## trigonal C1 Ge3 (#156)
PET-OMat-S (machine-learned potential) results
remark: without LO-TO splitting
ω$_{max}$(Γ): 572 cm^-1